DFT results

DFT (r2SCAN) run on CuAgAl2Se4 [I-4] (remark: doubtful: it includes the strain energy of another functional's geometry) finished: excess enthalpy over a mechanical mixture of I-42d CuAlSe2 and I-42d AgAlSe2 = 10.73 meV atom⁻¹